Relaxed structures from a DFT study of these cases:
- B on Si's site in CoSi2 (Fm-3m)
- B on Co's site in CoSi2 (Fm-3m)
- an added B atom in CoSi2 (Fm-3m)

They can include metastable forms and reference structures, such as a clean host or a free molecule. Learned potentials proposed many of the starting structures, and made any amorphous part.

A periodic cell (BCo64Si128), relaxed in r2SCAN:
193
Lattice="0 10.632 10.632 10.632 0 10.632 10.632 10.632 0" pbc="T T T"
Co 7.974 7.974 0.002
Si 1.21 1.21 1.329
Si 4.106 4.106 1.329
Si 6.646 6.646 1.323
Si 9.302 9.302 1.323
Co 2.658 2.658 2.313
Co 2.658 0.075 2.651
Co 0.075 2.658 2.651
Co 5.241 2.658 2.651
Co 2.658 5.241 2.651
Si 4.061 1.255 4.041
Si 6.651 3.983 3.989
Si 1.255 4.061 4.041
Si 4.061 4.061 4.041
Si 9.306 6.642 3.986
Si 3.983 6.651 3.989
Si 6.653 6.653 3.981
Si 6.642 9.306 3.986
Si 9.295 9.295 3.981
Si 11.965 9.297 3.989
Si 11.887 11.887 4.041
Si 9.297 11.965 3.989
Co 2.658 2.658 5.16
Co 5.345 5.345 5.337
Co 10.634 5.314 5.325
Co 7.974 7.974 5.315
Co 5.314 10.634 5.325
Co 10.603 10.603 5.337
Si 6.651 1.329 6.648
Si 3.981 3.981 6.617
Si 6.651 3.987 6.648
Si 9.305 6.643 6.648
Si 1.329 6.651 6.648
Si 3.987 6.651 6.648
Si 6.643 9.305 6.648
Si 11.961 9.297 6.648
Si 14.619 9.297 6.648
Si 9.297 11.961 6.648
Si 11.966 11.966 6.617
Si 14.613 11.966 6.617
Si 9.297 14.619 6.648
Si 11.966 14.613 6.617
Si 9.318 3.975 6.661
Si 11.973 6.63 6.661
Si 6.66 6.66 6.663
Si 3.975 9.318 6.661
Si 9.288 9.288 6.663
Si 6.63 11.973 6.661
Co 7.976 0.006 7.977
Co 5.295 2.658 7.951
Co 10.677 2.658 8.025
Co 2.658 5.295 7.951
Co 7.976 5.31 7.977
Co 13.29 5.271 8.025
Co 0.006 7.976 7.977
Co 5.31 7.976 7.977
Co 10.638 7.972 7.977
Co 15.942 7.972 7.977
Co 7.972 10.638 7.977
Co 2.658 10.677 8.025
Co 13.29 10.653 7.951
Co 5.271 13.29 8.025
Co 10.653 13.29 7.951
Co 7.972 15.942 7.977
Si 9.285 1.331 9.301
Si 6.635 3.979 9.296
Si 9.285 3.985 9.301
Si 11.977 3.971 9.344
Si 3.979 6.635 9.296
Si 6.643 6.643 9.304
Si 9.298 6.65 9.3
Si 11.963 6.663 9.301
Si 14.617 6.663 9.301
Si 1.331 9.285 9.301
Si 3.985 9.285 9.301
Si 6.65 9.298 9.3
Si 9.305 9.305 9.304
Si 11.969 9.313 9.296
Si 14.611 9.313 9.296
Si 17.274 9.305 9.304
Si 3.971 11.977 9.344
Si 6.663 11.963 9.301
Si 9.313 11.969 9.296
Si 11.962 11.962 9.302
Si 14.618 11.962 9.302
Si 17.267 11.969 9.296
Si 6.663 14.617 9.301
Si 9.313 14.611 9.296
Si 11.962 14.618 9.302
Si 14.618 14.618 9.302
Si 9.305 17.274 9.304
Si 11.969 17.267 9.296
Co 5.314 5.314 10.627
Co 10.638 5.31 10.611
Co 7.974 7.974 10.634
Co 13.29 7.979 10.639
Co 5.31 10.638 10.611
Co 10.634 10.634 10.627
Co 15.946 10.634 10.627
Co 7.979 13.29 10.639
Co 13.29 13.29 10.629
Co 18.601 13.29 10.639
Co 10.634 15.946 10.627
Co 13.29 18.601 10.639
Si 9.279 3.983 11.964
Si 11.842 4.106 11.961
Si 6.643 6.643 11.964
Si 9.302 6.646 11.955
Si 11.965 6.669 11.964
Si 14.615 6.669 11.964
Si 3.983 9.279 11.964
Si 6.646 9.302 11.955
Si 9.305 9.305 11.964
Si 11.959 9.316 11.962
Si 14.621 9.316 11.962
Si 17.275 9.305 11.964
Si 4.106 11.842 11.961
Si 6.669 11.965 11.964
Si 9.316 11.959 11.962
Si 11.961 11.961 11.959
Si 14.618 11.961 11.959
Si 17.264 11.959 11.962
Si 19.911 11.965 11.964
Si 6.669 14.615 11.964
Si 9.316 14.621 11.962
Si 11.961 14.618 11.959
Si 14.618 14.618 11.959
Si 17.264 14.621 11.962
Si 9.305 17.275 11.964
Si 11.959 17.264 11.962
Si 14.621 17.264 11.962
Si 11.965 19.911 11.964
Co 10.64 7.972 13.289
Co 15.939 7.972 13.289
Co 7.972 10.64 13.289
Co 13.29 10.635 13.292
Co 18.608 10.64 13.289
Co 10.635 13.29 13.292
Co 15.944 13.29 13.292
Co 7.972 15.939 13.289
Co 13.29 15.944 13.292
Co 18.608 15.939 13.289
Co 10.64 18.608 13.289
Co 15.939 18.608 13.289
Si 9.295 6.653 14.613
Si 11.965 6.651 14.621
Si 6.653 9.295 14.613
Si 9.306 9.306 14.618
Si 11.959 9.312 14.622
Si 14.621 9.312 14.622
Si 6.651 11.965 14.621
Si 9.312 11.959 14.622
Si 11.959 11.959 14.623
Si 14.62 11.959 14.623
Si 17.268 11.959 14.622
Si 9.312 14.621 14.622
Si 11.959 14.62 14.623
Si 14.62 14.62 14.623
Si 17.268 14.621 14.622
Si 19.929 14.615 14.621
Si 11.959 17.268 14.622
Si 14.621 17.268 14.622
Si 17.274 17.274 14.618
Si 14.615 19.929 14.621
Co 7.974 7.974 15.947
Co 13.29 7.98 15.95
Co 7.98 13.29 15.95
Co 13.29 13.29 15.949
Co 18.6 13.29 15.95
Co 13.29 18.6 15.95
Co 10.634 10.634 15.957
Co 15.946 15.946 15.957
Co 21.235 15.977 15.969
Co 15.977 21.235 15.969
Si 9.305 9.305 17.28
Si 11.973 9.318 17.293
Si 9.318 11.973 17.293
Si 11.962 11.962 17.269
Si 14.618 11.962 17.269
Si 11.962 14.618 17.269
Si 14.618 14.618 17.269
Si 17.262 14.607 17.293
Si 14.607 17.262 17.293
Si 17.275 17.275 17.28
Si 19.92 17.292 17.295
Si 17.292 19.92 17.295
Si 17.282 17.282 19.932
Si 19.93 19.93 19.932
Si 11.977 11.977 19.976
Si 14.603 14.603 19.976
Co 10.638 10.638 21.243
Co 15.942 15.942 21.243
B 13.29 13.29 21.26
